| formula | symmetry | system | method | remark | result |
|---|---|---|---|---|---|
| CdMgBa2 | P4/mmm, no. 123 | - | HSE06 | - | mean atomic volume 40.7 Å^3/atom |
| InGa5AlSb7 | Cm | neutral Sb vacancy (site 4 of 7), 28-atom cell | LDA | - | calculated gap between the highest occupied and lowest unoccupied levels 0.000 eV |
| Ti5TaAl2C4 | P-3m1 | neutral Ti vacancy (site 3 of 3), 48-atom cell | N12 | - | density of states N(E) averaged over approximately EF ± 0.4 eV 0.394 states/eV per atom |
| LuPo (lutetium polonide) | Fm-3m, no. 225 | (110) surface, 13.0 Å slab | r²SCAN+SOC | doubtful: it includes the strain energy of another functional's geometry | specific surface energy 0.46 J/m^2 |
| (11-20) Sn6Cu3AuCo2 surface | P312, no. 149 | 3.5 Å slab | AM05 | doubtful: it includes the strain energy of another functional's geometry | specific surface energy 1.01 J/m^2 |
| RaLi2GeSe4 | I-42m, no. 121 | neutral Se vacancy (V_Se), 32 atoms per supercell | HSE06 | - | calculated largest energy gap near the Fermi level 1.986 eV; calculated gap between the highest occupied and lowest unoccupied levels 1.986 eV |
| In2Cu4TiMg | P4/mmm, no. 123 | - | r2SCAN | - | density of states N(E) averaged over approximately EF ± 0.4 eV 0.338 states/eV per atom |
| Pd2LaGe | Pnma, no. 62 | Cu dopant on a Pd site (Cu_Pd), substituted fraction x = 1/16 | HSE06 | - | density of states N(E) averaged over approximately EF ± 0.4 eV 0.323 states/eV per atom |
| (110) Ba4AsSe2 surface | Cmcm, no. 63 | 8.7 Å slab | HSE06 | - | CBM depth below vacuum 1.90 eV |
| AlGa3P3Sb | Pmm2, no. 25 | neutral P self-interstitial (P_i), 32-atom supercell, referenced to the pure elements | PET-OMat-S+D3(BJ) (machine-learned potential) | - | formation enthalpy 2.40 eV |
| (11-20) Cu2MgCaP2 surface | P-3m1, no. 164 | 3.9 Å slab | PET-OMAD-S (machine-learned potential) | - | specific surface energy 0.99 J/m^2 |
| calcium metagermanate perovskite | Pnma, no. 62 | As dopant on an O site (As_O) (5-fold site), substituted fraction x = 1/24 | r2SCAN | - | a 5.407 Å; unit-cell parameter b 7.575 Å; c-axis length 5.366 Å; mean dopant–neighbour distance over the 2 closest atoms 2.261 Å; relative change in volume per atom 6.107 % |